Computed values

| Formula | Case | Theory | Remark | Energy relative to the wurtzite phase [meV per formula unit] |
|---|---|---|---|---|
| AlN in the NaCl (B1) structure containing 12.5% indium and 12.5% yttrium on the metal sites | zero pressure, one Al$_{36}$In$_{6}$Y$_{6}$N$_{48}$ SQS | DFT (PBEsol) | the same calculation in r2SCAN+rVV10 missed its lab check | 317.0 |
| zinc blende AlN co-doped with 4.17% Li and 8.33% Hf on the cation sites | zero pressure, one Al$_{42}$Hf$_{4}$Li$_{2}$N$_{48}$ SQS | DFT (PBEsol) | not checked against measurements | 83.1 |